RhIn3 [Pnma] / r²SCAN / D(EF) 0.39 per eV per atom
trigonal F₉K₃Mg₂Mn [P-3m1] / r2SCAN+U / Mg–F nearest-neighbor distance 1.98 angstrom / Mn–F nearest-neighbor distance 2.10 angstrom / K–F nearest-neighbor distance 2.85 angstrom